mBEEF gives hexagonal AlW<sub>2</sub>C [P6<sub>3</sub>/mmc, no. 194] a volume of 13 Å³ per atom.
r²SCAN+D3(BJ) gives trigonal Mo<sub>3</sub>TaSe<sub>7</sub>Te [P3m1, no. 156] (at p = 4.5 GPa) a volume of 20 Å³ per atom.
vdW-DF2 predicts that tetragonal AlAuTe<sub>2</sub> [I-42d, no. 122] (at the lattice parameters of AuGaTe<sub>2</sub>) (remark: without LO-TO splitting) has a top optical phonon of 263 cm⁻¹.
GGA-PBEsol gives monoclinic Cu<sub>4</sub>Cs<sub>4</sub>Te<sub>3</sub>Se [Cm, no. 8] (-1.5% [100] uniaxial strain) a volume of 39 Å³ per atom.
GGA-PBEsol gives monoclinic NiSr<sub>2</sub>BaO<sub>4</sub> [C2/c, no. 15] a largest spin moment on one atom of 1.233 μB.
MS-B86bl predicts that antiperovskite Mg<sub>3</sub>NAs [Pm-3m, no. 221] (at p = 2.5 GPa) has a computed smallest direct gap of 1.798 eV.
PET-OMat-S (machine-learned potential) gives Ga2Al4N5P [P3m1] (+1.5% biaxial strain in the (11-20) plane) an energy relative to the unstrained cell of 5.386 meV/atom and a mean in-plane stress, positive in tension of 4.611 GPa.
Stillinger-Weber (force field) predicts that trigonal Cd<sub>6</sub>Te<sub>5</sub>Se [P31m, no. 157] has a volume of 33 Å³ per atom.